Calculated properties

| compound | case | theory | remark | standard Gibbs energy change at 25 °C [kJ/mol] |
|---|---|---|---|---|
| aqueous conversion of [Mg(C2H7O7P2)(H2O)4]⁺ (octahedral, singlet, ligand bound by 2 phosphoryl O, protonated at alcohol O and phosphoryl O ×3) to [Mg(C2H7O7P2)(H2O)5]⁺ (octahedral, singlet, ligand bound by 1 phosphoryl O, protonated at alcohol O and phosphoryl O ×3) | balanced by liquid water; ligand, in any protonation state: 1-hydroxyethane-1,1-diphosphonate | ωB97M-V/SMD//B3LYP-D4 with 12 explicit outer waters and a learned potential's vibrations | not checked against measurements; unsure by about 10 kJ/mol | 21.0 |
| the aqueous conversion of [Zr(C6H4NO2)(OH)(H2O)5]²⁺ (dodecahedral, singlet, ligand bound by 1 carboxyl O and 1 ring N) to [Zr(C6H4NO2)(OH)(H2O)4]²⁺ (pentagonal bipyramidal, singlet, ligand bound by 1 carboxyl O and 1 ring N) | balanced by liquid water; ligand, in any protonation state: picolinate | PBE0-D3(BJ)/SMD//B3LYP-D4 with no outer waters | not checked against measurements | -15.6 |
| aqueous conversion of [La(C6H4O2)(OH)(H2O)4] (distorted pentagonal bipyramidal, singlet, ligand bound by 2 phenolic O) to [La(C6H4O2)(OH)(H2O)3] (trigonal prismatic, singlet, ligand bound by 2 phenolic O) | balanced by liquid water; ligand, in any protonation state: catecholate | r²SCAN-D4/SMD//B3LYP-D4 with no outer waters | not checked against measurements | -8.0 |
| aqueous conversion of [Cd(CH2N5)(OH)(H2O)4] (distorted octahedral, singlet, ligand bound by 1 ring N) to [Cd(CH2N5)(OH)(H2O)2] (tetrahedral, singlet, ligand bound by 1 ring N) | balanced by liquid water; ligand, in any protonation state: 5-aminotetrazolate | ωB97M-V/SMD//B3LYP-D4 with no outer waters | not checked against measurements | 1.8 |
| aqueous conversion of [Zr(C2H3O2)(OH)2(H2O)5]⁺ (dodecahedral, singlet, ligand bound by 1 carboxyl O) to [Zr(C2H3O2)(OH)2(H2O)2]⁺ (octahedral, singlet, ligand bound by 2 carboxyl O) | balanced by liquid water; ligand, in any protonation state: acetate | PBE0-D3(BJ)/SMD//B3LYP-D4 with no outer waters | not checked against measurements | -17.2 |
| aqueous conversion of [Bi(NH2OH)(OH)(H2O)5]²⁺ (capped octahedral, singlet, ligand bound by 1 amine N, protonated at O on N) to [Bi(NH2OH)(OH)(H2O)5]²⁺ (capped trigonal prismatic, singlet, ligand bound by 1 O on N, protonated at amine N) | ligand, in any protonation state: hydroxylamine | ωB97M-V/SMD//B3LYP-D4 with 12 explicit outer waters and a learned potential's vibrations | not checked against measurements; unsure by about 10 kJ/mol | 2.0 |
| aqueous conversion of [Ru(SO4)2(OH)(H2O)3]²⁻ (octahedral, doublet, ligand bound by 2 sulfuryl O) to [Ru(SO4)2(OH)(H2O)2]²⁻ (octahedral, doublet, ligand bound by 3 sulfuryl O) | balanced by liquid water; ligand, in any protonation state: sulfate | r²SCAN-D4/SMD//B3LYP-D4 with no outer waters | not checked against measurements | 11.3 |
| aqueous conversion of [Bi(C6H4O7)(H2O)3]⁻ (distorted pentagonal pyramidal, singlet, ligand bound by 1 alcohol O and 2 carboxyl O) to [Bi(C6H4O7)(H2O)2]⁻ (square pyramidal, singlet, ligand bound by 1 alcohol O and 2 carboxyl O) | balanced by liquid water; ligand, in any protonation state: citrate | LC-ωPBE-D3(BJ)/SMD//B3LYP-D4 with no outer waters | not checked against measurements | -13.0 |
| the aqueous conversion of [Pb(C3H3O4)(H2O)3]⁺ (roughly square pyramidal, singlet, ligand bound by 2 carboxyl O, protonated at carboxyl O) to [Pb(C3H3O4)(H2O)2]⁺ (seesaw, singlet, ligand bound by 2 carboxyl O, protonated at carboxyl O) | balanced by liquid water; ligand, in any protonation state: malonate | PBE0-D3(BJ)/SMD//B3LYP-D4 with no outer waters | not checked against measurements | -1.4 |
| aqueous conversion of [Y(C2O4)(OH)(H2O)5] (dodecahedral, singlet, ligand bound by 2 carboxyl O) to [Y(C2O4)(OH)(H2O)3] (trigonal prismatic, singlet, ligand bound by 2 carboxyl O) | balanced by liquid water; ligand, in any protonation state: oxalate | r²SCAN-D4/SMD//B3LYP-D4 with no outer waters | not checked against measurements | 10.2 |
| the aqueous conversion of [Cu(C3H4N2)2(OH)(H2O)2]⁺ (square pyramidal, doublet, ligand bound by 2 ring N, protonated at ring N ×2) to [Cu(C3H4N2)2(OH)(H2O)]⁺ (square planar, doublet, ligand bound by 2 ring N, protonated at ring N ×2) | balanced by liquid water; ligand, in any protonation state: pyrazole | ωB97M-V/SMD//B3LYP-D4 with no outer waters | not checked against measurements | 5.1 |
| aqueous conversion of [Y(SO4)(OH)(H2O)6] (dodecahedral, singlet, ligand bound by 1 sulfuryl O) to [Y(SO4)(OH)(H2O)4] (pentagonal bipyramidal, singlet, ligand bound by 2 sulfuryl O) | balanced by liquid water; ligand, in any protonation state: sulfate | r²SCAN-D4/SMD//B3LYP-D4 with no outer waters | not checked against measurements | 3.8 |